First-principles data

Task: estimate the r2SCAN+rVV10 result for the 197Au Mössbauer resonance in AuKRbAs (space group #40).
Answer: quadrupole splitting (Au) -5.46 mm/s, field gradient Vzz (Au) -51.4 ×10²¹ V/m² and field gradient's asymmetry (Au) 0.11

Q: What does HSE06 give for a ZnSiAs2(101)/AgGaS2(101) stack (remark: this method missed its lab check)?
A: The conduction offset (film less substrate) is 0.13 eV.

Task: estimate the r²SCAN result for BiCaF6 (space group #148).
Answer: hole mass (in the ab plane) 39 m_e

Q: What does r²SCAN give for RuMnTi2 (space group #123)?
A: The bulk over shear modulus is 2.47.

Q: What does r2SCAN+U+rVV10 shifted to the HSE06 gap give for MnCu5Br12 (space group #12)?
A: The direct absorption at 589 nm is 20 per μm.

Task: estimate the r2SCAN+rVV10 result for the 193Ir Mössbauer spectrum of La4IrPSe2 (space group P2/m).
Answer: quadrupole splitting (Ir) 5.56 mm/s, field gradient Vzz (Ir) 35.8 ×10²¹ V/m² and field gradient's asymmetry (Ir) 0.22

Task: estimate the r²SCAN result for OsLuB2 (space group #62).
Answer: field gradient Vzz (Os) 16.9 ×10²¹ V/m² and field gradient's asymmetry (Os) 0.68

Q: What does r²SCAN give for Ga6Ce (space group #125)?
A: The states at the Fermi level per eV per atom of its element (Ce 5d) is 0.24, the states at the Fermi level per eV per atom of its element (Ce 4f) is 0.34, the states at the Fermi level per eV per atom of its element (Ga 4s) is 0.024 and the states at the Fermi level per eV per atom of its element (Ga 4p) is 0.075.

Q: What does r2SCAN+SOC give for RhRuCr2 (space group #8)?
A: The orbital moments (spins along [−0.81 0 1], Ru) is 0.012 μB and the orbital moments (spins along [−0.81 0 1], Rh) is -0.005 μB.

Q: What does r²SCAN give for CuNa6F12 (space group #148)?
A: The site moments (Cu) is 1.22 μB.

Q: What does HSE06+SOC give for InGa3N4 (space group P3m1)?
A: The undoped conductivity over relaxation time (900 K) is 7e-05 ×10¹⁸ per Ω m s.

Q: What does r2SCAN+rVV10 give for AlLa3O (space group #63)?
A: The net magnetic moment is 0.00 μB per atom.

Q: What does r²SCAN give for Sc4IrZn2Al (space group R-3m)?
A: The field gradient Vzz (Ir) is 7.74 ×10²¹ V/m², the field gradient's asymmetry (Ir) is 0.00, the quadrupole coupling size (Ir) is 153 MHz and the highest NQR line (Ir) is 76.4 MHz.

Q: What does HSE06+SOC give for Bi2Te3 (space group #12)?
A: The undoped Seebeck coefficient (third, 900 K) is 27 μV/K.

Task: estimate the r²SCAN result for ordered ZnSiSb0.5As1.5 (space group #5).
Answer: rms displacement along one axis at 298 K (Zn) 0.105 Å, rms displacement along one axis at 298 K (Si) 0.085 Å, rms displacement along one axis at 298 K (Sb) 0.087 Å and rms displacement along one axis at 298 K (As) 0.086 Å

Q: What does HSE06 give for Cr3Zn3O8 (space group #166)?
A: The sizes of the largest moments within atomic spheres (Cr) is 2.58 μB.